Calculated properties

MgZnO2 (R3m)
functional: DFT (r2SCAN)
remark: without LO-TO splitting
highest zone-center phonon: 555 cm-1

monoclinic HfPtSe4 (P2/m), biaxially strained by +1% in the (100) plane
functional: MACE-MPA-0+D3(BJ) (machine-learned potential)
energy relative to the unstrained cell: 1.283 meV/atom
mean in-plane stress, positive in tension: 0.913 GPa

tetragonal SrCdF4 (P4/mmm)
functional: DFT (PBEsol)
volume: 14 Å³/atom

rhombohedral HfWCSi (R3m), biaxially strained by -1% in the (0001) plane
functional: DFT (LDA)
density of states within about 0.2 eV of the Fermi level: 0.500 states/eV per atom
mean Fermi velocity: 3.952 10⁵ m/s

tetragonal Co2NiSi6 (I4/mmm)
functional: DFT (PBE)
lattice constant a: 3.797 Å
lattice constant c: 16.13 Å
density: 4.926 g/cm³
mean distance to the nearest neighbour: 2.313 Å

CsTlP2S6 (Imm2)
functional: DFT (PBEsol)
longest distance from S to its first shell of neighbours: 2.148 Å

orthorhombic HfSi2O6 (C222), at a pressure of 2 GPa
functional: DFT (PBEsol)
volume: 17 Å³/atom

cubic Li2VNbO6 (Fm-3m)
functional: HSE03
calculated smallest direct gap: 1.482 eV

monoclinic AuBiTe4 (P2/m)
functional: DFT (PBEsol)
formation energy: -0.1 eV/atom

tetragonal Ba2TiMoO6 (P4/mmm)
functional: DFT (PBE)
volume: 13 Å³/atom

GaBN2 (P3m1)
functional: r2SCANh
calculated band gap: 4.6 eV

gallium(III) nitride (GaN), biaxially strained by +3.6% in the (11-20) plane
functional: DFT (PBEsol)
strain normal to the (11-20) plane: -1.876 %